[r2SCAN] PdPtZn3Sn2 (P6_3/mmc): electron occupation of the 4d subshell per palladium atom = 9.3, occupied Pd 4d band centre relative to E_F = -3.78 eV, electron occupation of the 5d subshell per platinum atom = 9.3, occupied Pt 5d band centre relative to E_F = -3.88 eV, electron occupation of the 3d subshell per zinc atom = 10, occupied Zn 3d band centre relative to E_F = -7.66 eV
[r2SCAN] CaYB12 (Fm-3m): electron occupation of the 4d subshell per yttrium atom = 1.6, occupied Y 4d band centre relative to E_F = -4.44 eV, electron occupation of the 2p subshell per boron atom = 2.5, occupied B 2p band centre relative to E_F = -5.76 eV
[r2SCAN+U] Sr2FeAs2O6 (C2/m): electron occupation of the 2p subshell per oxygen atom = 5.1, band center ε_2p − E_VBM of occupied O states = -3.59 eV
[r2SCAN] ScRuRhAl (Pmmm): electron occupation of the 3d subshell per scandium atom = 1.8, occupied Sc 3d band centre relative to E_F = -2.46 eV, electron occupation of the 4d subshell per ruthenium atom = 7.6, occupied Ru 4d band centre relative to E_F = -1.81 eV, electron occupation of the 4d subshell per rhodium atom = 8.4, occupied Rh 4d band centre relative to E_F = -2.62 eV